DFT results

According to TM, LaBaNO in R3m has a calculated bandgap of 0.9 eV.
According to HSE12s, the (110) surface of Cs2SeCl6 in Fm-3m (14.5 Å film) has a calculated bandgap of 3.6 eV.
At the HISS level, the (11-20) surface of Mo2AlC in R3m (7.5 Å film) shows a calculated bandgap of 0.0 eV.
According to TASK, WCaBaO₃F₄ in Cc has a calculated bandgap of 4.3 eV.
At the HISS level, CdMgS₂ in R3m shows a calculated bandgap of 3.3 eV.
According to HSE03, the (10-10) surface of Mg6RhBi2 in P-62m (7.0 Å film) has a calculated bandgap of 0.0 eV.
At the r2SCAN level, L12 Co₃Ta in Pm3̄m shows a calculated bandgap of 0.0 eV.
According to r2SCAN, BiAuPtBaSb(010) surface in P2₁/m (7.2 Å film) has a calculated bandgap of 0.0 eV.
Measurements on Cr2O3 (R-3c) find a band gap of 3.4 eV. According to sX-LDA, Cr₂O₃ in Immm (remark: not the ground state) has a calculated bandgap of 3.8 eV.
According to rVV10, a 2D form of Sn₃GeS₄Se₄ in Pm (1 layer) has a calculated bandgap of 0.4 eV.
According to OFR2, the (100) surface of SrPd2ZnAl in I-4m2 (8.3 Å film) has a calculated bandgap of 0.0 eV.
According to PBEsol, AgRh₂Si in P4/mmm has a calculated bandgap of 0.0 eV.